Calculated properties

| Compound | Space group | Functional | Result |
|---|---|---|---|
| NaLi2TaO4 | Pmn21 | r2SCAN meta-GGA | mass density 4.70 g/cm3; energy relative to the most stable decomposition products 55 meV/atom; energy of cohesion 5.54 eV per atom |
| Li4Ni5O10 | C2/m | r2SCAN meta-GGA | mass density 4.81 g/cm3; energy relative to the most stable decomposition products 23 meV/atom; energy of cohesion 4.51 eV per atom; DOS at the Fermi level 0.33 per eV per atom |